With mBEEF, we obtain for Rb2NaFeBr6 [Fm-3m] (remark: not the ground state; doubtful) an average electron effective mass of 3.83 m_e.
With HISS, we obtain for strontium plumbate (SrPbO$_{3}$) [R$\bar{3}$c] an average electron effective mass of 0.32 m_e.